Computed values

Compound	Space group	System	Method	Remark	Result
amorphous HfO2 with a surface OH density of 6.7 nm⁻²	-	surface Hf atom (bonded to 6 O, and to F of the adsorbate; 3.3 Å below the adsorbate-free surface's top heavy atom) beside intact adsorbed CH3F, coverage 0.84 per nm²	r2SCAN on r2SCAN+rVV10 geometries	one small patch, and a learned potential made the glass	initial-state Bader charge of Hf (no core hole) 2.63 e; Bader charge of Hf with the core hole (hole charge included) 2.78 e
α-Al2O3	R-3c	defect pair of Hf substituting for Al and an O self-interstitial, charge -1, atom: Hf with 7 O at 1.98 to 2.23 Å, part of the defect	r2SCAN	-	ground-state partial charge on hafnium from Bader analysis 2.55 e
zircon-type HfSiO4	-	defect pair of F substituting for O and an O monovacancy, charge +3, atom: Hf with 7 O at 2.08 to 2.28 Å and 1 F at 2.20 Å, 2.2 Å from the defect	r2SCAN	-	ground-state partial charge on hafnium from Bader analysis 2.78 e; change in Hf Bader charge relative to the perfect crystal 0.04 e